Calculated properties

Ba$_{4}$PdAg$_{3}$ (space group Pmm2, No. 25), Pt dopant on a Pd site, 1 out of 4
functional: r2SCAN
unit-cell parameter a: 4.609 angstrom
unit-cell edge length b: 4.887 angstrom
unit cell dimension c: 12.34 angstrom
⟨d⟩ from the doped site to its 2 NNs: 3.012 angstrom
ΔV$_{atom}$/V$_{atom}$: -0.380 %

Ga$_{2}$S$_{2}$Te (space group C2/m, No. 12)
functional: rev-vdW-DF2
unit-cell parameter a: 6.354 angstrom
unit-cell edge length b: 3.674 angstrom
unit cell dimension c: 9.521 angstrom
density ρ: 5.080 g/cm³
average nearest-neighbor distance: 2.505 angstrom
mean interatomic distance between tellurium and its 6 nearest neighbouring atoms: 2.973 angstrom

HgZnSe$_{2}$ (space group P$\bar{4}$m2, No. 115), B dopant on a Zn site, 1 out of 8
functional: r2SCAN
unit-cell parameter a: 4.115 angstrom
unit cell dimension c: 6.038 angstrom
⟨d⟩ from the doped site to its 4 NNs: 2.120 angstrom
ΔV$_{atom}$/V$_{atom}$: -1.376 %

SrTeO$_{4}$ (space group I4$_{1}$/a, No. 88)
functional: r2SCAN
unit-cell parameter a: 5.472 angstrom
unit cell dimension c: 11.93 angstrom

Bi4V2O11 (space group P-1)
functional: HSE06
unit-cell parameter a: 5.744 angstrom
unit-cell edge length b: 5.752 angstrom
unit cell dimension c: 8.256 angstrom

Nb$_{4}$FeP (space group P4/mcc, No. 124)
functional: r2SCAN
unit-cell parameter a: 6.091 angstrom
unit cell dimension c: 5.087 angstrom

MgScGa$_{6}$ (space group P4/mmm, No. 123), Cd dopant on a Ga site (site 1 of 2), 1 out of 24
functional: r2SCAN
unit-cell parameter a: 5.865 angstrom
unit cell dimension c: 4.059 angstrom
⟨d⟩ from the doped site to its 12 NNs: 2.949 angstrom
ΔV$_{atom}$/V$_{atom}$: 1.038 %

CuAsSe$_{2}$ (space group Pnma, No. 62), Mn dopant on a Cu site, Mn doping level: 25%
functional: r²SCAN+D3(BJ)
unit-cell parameter a: 6.156 angstrom
unit-cell edge length b: 3.979 angstrom
unit cell dimension c: 14.69 angstrom
⟨d⟩ from the doped site to its 4 NNs: 2.503 angstrom
ΔV$_{atom}$/V$_{atom}$: 3.872 %

FrIBrCl (space group R3m, No. 160)
functional: HSE06
unit-cell parameter a: 6.707 angstrom
unit cell dimension c: 12.87 angstrom

ilmenite ZnSnO$_{3}$, Y dopant on a Sn site, 1 out of 8
functional: r2SCAN
unit-cell parameter a: 5.325 angstrom
unit cell dimension c: 14.05 angstrom
⟨d⟩ from the doped site to its 6 NNs: 2.259 angstrom
ΔV$_{atom}$/V$_{atom}$: 0.900 %

MnGaGe (space group P4/nmm, No. 129), Ta dopant on a Ge site, 1 out of 8
functional: r2SCAN
unit-cell parameter a: 4.086 angstrom
unit cell dimension c: 5.865 angstrom
⟨d⟩ from the doped site to its 9 NNs: 2.695 angstrom
ΔV$_{atom}$/V$_{atom}$: 2.377 %

Sn$_{5}$Ge$_{7}$Si$_{4}$ (space group P3m1, No. 156), Sb dopant on a Sn site (next to 3 Si and 1 Sn), 1 out of 15
functional: r2SCAN
unit-cell parameter a: 4.168 angstrom
unit cell dimension c: 27.49 angstrom
⟨d⟩ from the doped site to its 4 NNs: 2.680 angstrom
ΔV$_{atom}$/V$_{atom}$: 0.556 %

Nb$_{4}$AlC$_{2}$ (space group Cmcm, No. 63), Ge dopant on an Al site, 1 out of 4
functional: r2SCAN
unit-cell parameter a: 3.294 angstrom
unit-cell edge length b: 10.57 angstrom
unit cell dimension c: 11.26 angstrom
⟨d⟩ from the doped site to its 6 NNs: 2.639 angstrom
ΔV$_{atom}$/V$_{atom}$: -0.293 %

L10 NiCu, Co dopant on a Ni site, 1 out of 16
functional: r2SCAN
unit-cell parameter a: 2.479 angstrom
unit cell dimension c: 3.567 angstrom
⟨d⟩ from the doped site to its 12 NNs: 2.500 angstrom
ΔV$_{atom}$/V$_{atom}$: 0.607 %

Rh$_{3}$Ni$_{2}$ (space group I4/mmm, No. 139), Ag dopant on a Rh site (next to 4 Ni and 8 Rh), 1 out of 15
functional: r2SCAN
unit-cell parameter a: 2.663 angstrom
unit cell dimension c: 17.77 angstrom
⟨d⟩ from the doped site to its 12 NNs: 2.688 angstrom
ΔV$_{atom}$/V$_{atom}$: 0.960 %

ScCuSe$_{2}$ (space group P3m1, No. 156)
functional: r2SCAN
unit-cell parameter a: 3.916 angstrom
unit cell dimension c: 6.298 angstrom

Y$_{2}$Sc$_{3}$In$_{2}$N$_{7}$ (space group I4mm, No. 107), O dopant on a N site (next to 5 Sc and 1 Y), O doping level: 7.14%
functional: r2SCAN
unit-cell parameter a: 3.316 angstrom
unit cell dimension c: 32.49 angstrom
⟨d⟩ from the doped site to its 6 NNs: 2.340 angstrom
ΔV$_{atom}$/V$_{atom}$: -0.380 %

CsH2AsO4 (space group Fdd2), S substituting for O (site 1 of 2), 1 in 16
functional: HSE06
unit-cell parameter a: 11.85 angstrom
unit-cell edge length b: 11.48 angstrom
unit cell dimension c: 8.081 angstrom
d$_{avg}$ (doped site to nearest atom): 2.042 angstrom
ΔV$_{atom}$/V$_{atom}$: 4.657 %

B2 TiRu (space group Pm-3m), Nb substituting for Ru, 12.5% Nb
functional: r2SCAN
unit-cell parameter a: 3.087 angstrom
⟨d⟩ from the doped site to its 8 NNs: 2.694 angstrom
ΔV$_{atom}$/V$_{atom}$: 1.988 %

hexagonal ZnTe (space group P6$_{3}$mc, No. 186)
functional: HSE06
unit-cell parameter a: 4.334 angstrom
unit cell dimension c: 7.128 angstrom
density ρ: 5.527 g/cm³
average nearest-neighbor distance: 2.659 angstrom
mean interatomic distance between tellurium and its 4 nearest neighbouring atoms: 2.661 angstrom
experimental value: a = 4.31, c = 7.09 Å (hexagonal high-temperature form, high-temperature form, above 430 C); ZnTe (F-43m): density = 5.51 g/cm³ (300 K)

NaH$_{2}$S$_{2}$O$_{4}$ (space group C2, No. 5), Te dopant on a S site (3-fold site), 1 out of 8
functional: r2SCAN
unit-cell parameter a: 14.77 angstrom
unit cell dimension c: 5.541 angstrom
⟨d⟩ from the doped site to its 3 NNs: 1.809 angstrom
ΔV$_{atom}$/V$_{atom}$: 4.897 %

MgHgTe$_{2}$ (space group I$\bar{4}$2d, No. 122), Cl dopant on a Te site, 1 out of 20
functional: r2SCAN
unit-cell parameter a: 6.527 angstrom
unit cell dimension c: 13.11 angstrom
⟨d⟩ from the doped site to its 4 NNs: 3.090 angstrom
ΔV$_{atom}$/V$_{atom}$: 0.878 %

YSi$_{3}$ (space group I4/mmm, No. 139), Ru dopant on an Y site (17-fold site), 1 out of 8
functional: r2SCAN
unit-cell parameter a: 7.144 angstrom
unit cell dimension c: 10.92 angstrom
⟨d⟩ from the doped site to its 17 NNs: 3.251 angstrom
ΔV$_{atom}$/V$_{atom}$: -1.304 %

RhNiSi$_{2}$ (space group P4mm, No. 99), Co dopant on a Ni site, 1 out of 8
functional: r2SCAN
unit-cell parameter a: 3.169 angstrom
unit cell dimension c: 4.928 angstrom
⟨d⟩ from the doped site to its 10 NNs: 2.554 angstrom
ΔV$_{atom}$/V$_{atom}$: -0.125 %

half-Heusler ScRhTe
functional: HSE06
unit-cell parameter a: 6.255 angstrom
density ρ: 7.477 g/cm³
average nearest-neighbor distance: 2.708 angstrom
mean interatomic distance between scandium and its 4 nearest neighbouring atoms: 2.708 angstrom

1T-TiS$_{2}$, Pb dopant on a Ti site, 1 out of 9
functional: r²SCAN+rVV10
unit-cell parameter a: 3.468 angstrom
unit cell dimension c: 5.765 angstrom
⟨d⟩ from the doped site to its 6 NNs: 2.629 angstrom
ΔV$_{atom}$/V$_{atom}$: 3.836 %

In3GaAl2Sb6 (space group P2), Tl substituting for Al, 1 in 4
functional: r2SCAN
unit-cell parameter a: 6.396 angstrom
unit-cell edge length b: 6.414 angstrom
unit cell dimension c: 10.09 angstrom
⟨d⟩ from the doped site to its 4 NNs: 2.868 angstrom
ΔV$_{atom}$/V$_{atom}$: 1.973 %

RuPd$_{5}$GeSi$_{2}$ (space group Amm2, No. 38)
functional: r2SCAN
unit-cell parameter a: 3.705 angstrom
unit-cell edge length b: 11.17 angstrom
unit cell dimension c: 6.305 angstrom

VMnAl$_{2}$ (space group P4/mmm, No. 123), Re dopant on a Mn site, 1 out of 8
functional: PBEsol
unit-cell parameter a: 2.666 angstrom
unit cell dimension c: 7.614 angstrom
⟨d⟩ from the doped site to its 12 NNs: 2.650 angstrom
ΔV$_{atom}$/V$_{atom}$: 1.050 %

Ag$_{2}$HgBr$_{4}$ (space group I$\bar{4}$2m, No. 121)
functional: HSE06
unit-cell parameter a: 6.292 angstrom
unit cell dimension c: 12.12 angstrom

KAuH$_{3}$ (space group I4/mmm, No. 139)
functional: PBEsol
unit-cell parameter a: 5.634 angstrom
unit cell dimension c: 8.383 angstrom

BaPtMnGa (space group Cm, No. 8)
functional: r2SCAN
unit-cell parameter a: 7.741 angstrom
unit-cell edge length b: 4.469 angstrom
unit cell dimension c: 6.309 angstrom
density ρ: 7.618 g/cm³
average nearest-neighbor distance: 2.740 angstrom
mean interatomic distance between platinum and its 6 nearest neighbouring atoms: 2.629 angstrom